Simulation summary

Crystal & Symmetry & Case & Functional & Remark & Result & measured \\
\hline
MgTiNi2Sb2 & I-42d & - & PET-OMat-S (machine-learned potential) & - & elastic stiffness constant C44 60.09 GPa; Poisson's ratio (Voigt–Reuss–Hill average) 0.262 & - \\
Co3Pt4Ni & I4/mmm & (100) surface, 5.7 Å film & r2SCAN & - & mean distance to the closest neighbouring atom 2.611 Å; film thickness t from the outermost nuclear positions 3.796 Å; shortest interatomic contact 2.583 Å & - \\
Hf2Se3 & P21/m & (100) slab, 12.7-Å-thick slab & r2SCAN & doubtful & N(E) within ~0.2 eV of E_F 0.158 states/eV per atom & - \\
scheelite NbO4Y & - & point defect Bi_Nb, 25% Bi substitution & PBEsol & doubtful: this method may have relaxed the cell to another structure than the given one & computed largest E_g near the Fermi energy 1.895 eV; computed E_LUMO − E_HOMO 1.895 eV & undoped NbO4Y (C2/c): optical gap = 4.3 eV (luminescence excitation spectrum) \\
Rb2PdN2O4Cl2 & Cmce & (100) surface, 7.6 Å film & HISS & - & computed VBM–CBM gap 4.4 eV & - \\
AgBSe2 & I-42d & (110) slab, 4.0-Å-thick slab & TM & - & computed direct gap E_g,dir 2.312 eV & - \\
RhRuVZn & F-43m & point defect Ti_V, 1 out of 8 & r2SCAN & - & N(E) within ~0.4 eV of E_F 0.208 states/eV per atom & - \\
Ag7Al & Fm-3m & point defect Tl_Al, 1 out of 4 & r2SCAN & doubtful & N(E) within ~0.4 eV of E_F 0.234 states/eV per atom & - \\
RhRuZr4 & P4/mmm & (101) slab, 9.4-Å-thick slab & HSE06 & - & work function 3.0 eV & - \\
CoMg7Zn & P-6 & - & PET-OMat-S (machine-learned potential) & - & formation energy per atom 0.0 eV per atom & - \\
ScIn3Cr2O12 & Amm2 & - & HSE06 & - & computed VBM–CBM gap 3.1 eV & - \\
BrH8ISb2 & P4mm & - & LAK & doubtful & electron effective mass 0.64 m_e & - \\
Pb8SSeTe6 & P-1 & - & GFN1-xTB (tight binding) & - & average volume per atom 28 Å³/atom & - \\
ε-OTi & - & point defect Na_Ti (6-fold site), 1 out of 18 & r2SCAN & doubtful & substitution energy E_sub 1.8 eV & - \\
AgRuTi4 & P4/mmm & (110) slab, 6.4-Å-thick slab & PBEsol & - & surface energy per unit area 2.2 J/m2 & - \\
Cl6In2Zr & C2/m & (001) slab, 11.5-Å-thick slab & r2SCAN & - & electron affinity χ 4.1 eV & - \\
Al2CuISe3 & Cm & point defect Cd_Cu, 25% Cd substitution & r2SCAN & - & computed largest E_g near the Fermi energy 1.440 eV; computed E_LUMO − E_HOMO 0.000 eV & - \\
Cd2Ge & Fm-3m & - & LDA (VWN) & - & N(E) within ~0.4 eV of E_F 0.289 states/eV per atom & - \\
Ca2Sr5 & C2/m & - & PBEsol & - & bulk modulus B_0 14 GPa & - \\
Ti2MoCu & P4/mmm & (110) surface, 4.5 Å film & LDA & - & N(E) within ~0.2 eV of E_F 0.931 states/eV per atom & - \\
WIr & - & (110) film, about 8 Å thick ({100} on the underlying cubic axes), with Pt for the outermost Ir & PBEsol & - & N(E) within ~0.2 eV of E_F 0.671 states/eV per atom & - \\
PdPtSi4 & R-3m & (11-20) slab, 8.2-Å-thick slab & HSE06 & - & work function 4.7 eV & - \\
Ba3Ge4 & Immm & (100) slab, 4.2-Å-thick slab & r2SCAN & - & mean distance to the closest neighbouring atom 2.877 Å; film thickness t from the outermost nuclear positions 2.772 Å; shortest interatomic contact 2.400 Å & - \\
Ca2InIr2Sn3 & Cm & (010) slab, 4.3-Å-thick slab & PET-OMat-S (machine-learned potential) & - & surface energy per unit area 0.8 J/m2 & - \\
ordered Hf0.5Zr1.5Pd & P4mm & - & PET-OMAD-S (machine-learned potential) & - & elastic stiffness constant C44 69.69 GPa; Poisson's ratio (Voigt–Reuss–Hill average) 0.363; aggregate compressional wave velocity V_P 4.272 km/s; polycrystalline shear wave velocity 1.983 km/s; elastic Debye temperature θ_D 247.9 K & - \\
IrSiTa & Pnma & (001) slab, 3.6-Å-thick slab & r2SCAN & - & surface energy per unit area 2.8 J/m2 & - \\
Gd2O7Sn2 & Fd-3m & point defect C_O (next to 4 Gd), 1 out of 28 & PBEsol & - & substitution energy E_sub 10.0 eV & - \\
Cu2SiSeTe2 & Cmc21 & (010) surface, 7.0 Å film & PBEsol & - & surface energy per unit area 0.1 J/m2 & - \\
Cd3STe2 & P3m1 & (11-20) surface, 8.9 Å film & r2SCAN+D3(BJ)-ATM & - & ionisation energy 5.7 eV & - \\
LaGeI & P-3m1 & sheet, 2 layers & r2SCAN+D3(BJ) & doubtful & work function 4.2 eV & - \\
ordered LaGa0.5Al3.5 & P4mm & neutral point defect Ga_i, periodic cell with 30 atoms & MS-PBEl & - & N(E) within ~0.4 eV of E_F 0.468 states/eV per atom & - \\
CuF6MgNa & P312 & (11-20) slab, 5.1-Å-thick slab & PBEsol & - & electron affinity χ 7.6 eV & - \\